optB88-vdW//rev-vdW-DF2 run on the reaction (CH3)3CN* → CH3C(CH2)(CH3)N* + H* on Mo(110) precovered with 7.1 Cl per nm², 1.12 nm² cell (remark: the same calculation in rev-vdW-DF2 missed its lab check on clean surfaces' barriers; the layer rearranges into a higher form than its reference, and a lower one may exist) finished: forward activation barrier from the adsorbed reactant = 1.10 eV, activation barrier for the back reaction starting from separately adsorbed products = 0.48 eV, E_TS(covered) − E_TS(clean), both relative to the gas phase = 1.44 eV
rev-vdW-DF2 run on the reaction N2H4* → 2 NH2* on Ru(0001) precovered with 1.3 (Cp) per nm², 1.59 nm² cell (remark: this method missed its lab check on clean surfaces' barriers) finished: forward activation barrier from the adsorbed reactant = 0.31 eV, activation barrier for the back reaction starting from separately adsorbed products = 2.16 eV